formula, space group, system, theory, remark, result
α-cristobalite SiO2(101) with 4.9 single silanols per nm², -, "reaction O-Hf(NEt2)3* + O → O-Hf(NEt2)2(NEtCHMe)* + OH (hydrogen abstraction by a radical; following O-H* + Hf(NEt2)4 → O-Hf(NEt2)3* + HNEt2; the grafted Hf is bonded to one O and one OH of the surface), 1.63 nm² cell", r²SCAN+rVV10, not checked against measurements, "reaction energy after desorption of the gaseous product, relative to the separated reactants -0.81 eV"
TaC, Fm-3m, Ge on C's site, optB86b-vdW on r²SCAN geometries, not checked against measurements, "defect formation energy of dissolved Ge, carbon chemical potential from diamond, Ge from its bulk 4.38 eV"